Calculated properties

1. Ta2ZrN3 (space group P63/mmc, no. 194): PET-MAD-S 1.6 (machine-learned potential) elastic modulus C44 211.0 GPa, polycrystalline Poisson's ratio ν (Hill average) 0.223, polycrystalline longitudinal elastic wave velocity vl 6.250 km/s, transverse wave speed cT in a polycrystalline solid 3.730 km/s, Debye temperature from elastic constants 547.3 K
2. B3P2Sb (space group P3m1): PBEsol elastic modulus C44 104.7 GPa, polycrystalline Poisson's ratio ν (Hill average) 0.181, empirical-model Hv 17.02 GPa, polycrystalline longitudinal elastic wave velocity vl 8.119 km/s, transverse wave speed cT in a polycrystalline solid 5.065 km/s, Debye temperature from elastic constants 695.8 K
3. NaRhSSe (space group R3m, no. 160): PET-MAD-S 1.6 (machine-learned potential) elastic modulus C44 12.94 GPa, polycrystalline Poisson's ratio ν (Hill average) 0.330, polycrystalline longitudinal elastic wave velocity vl 4.384 km/s, transverse wave speed cT in a polycrystalline solid 2.208 km/s, Debye temperature from elastic constants 274.8 K
4. Hf2AlO (space group P63/mmc, no. 194): MACE-MPA-0 (machine-learned potential) elastic modulus C44 100.3 GPa, polycrystalline Poisson's ratio ν (Hill average) 0.322, polycrystalline longitudinal elastic wave velocity vl 4.634 km/s, transverse wave speed cT in a polycrystalline solid 2.376 km/s, Debye temperature from elastic constants 316.8 K